Compound	Case	Theory	Remark	Transition-state energy referenced to the vapour-phase reactant [eV]
the reaction Ru(Me-amd)2(CO)2* → Ru(CH3NC(CH3)NCH2)(Me-amd)(CO)2* + H* on Ru(0001) precovered with 23.9 B per nm²	1.59 nm² cell, Me-amd: N,N'-dimethylacetamidinate	r²SCAN+rVV10//rev-vdW-DF2	the same calculation in rev-vdW-DF2 missed its lab check on clean surfaces' barriers; the saddle has no imaginary mode on a rigid slab; the surface itself rearranges; the search may have missed a lower arrangement of the layer	-2.30
the reaction HI* → H* + I* on Mo(110) precovered with 3.6 PF3 per nm²	1.12 nm² cell	optB88-vdW//rev-vdW-DF2	the same calculation in rev-vdW-DF2 missed its lab check on clean surfaces' barriers; any barrier to entering the layer is left out; the saddle is mainly another motion than the bond's breaking	-1.01
surface reaction H2O2* → OOH* + H* over Ir(111) at a Me-amd coverage of 2.5 per nm²	1.61 nm² cell, Me-amd: N,N'-dimethylacetamidinate	rev-vdW-DF2	this method missed its lab check on clean surfaces' barriers; any barrier to entering the layer is left out	-0.45